{"compound": "trigonal BAlNSb", "space_group": "P3m1", "system": "at a pressure of 4 GPa", "method": "GGA-PBEsol", "theoretical density [g cm⁻³]": 5.130, "nearest-neighbor distance averaged over all atoms [angstrom]": 1.978, "N-site bond distance averaged over the first neighbor shell [angstrom]": 1.865}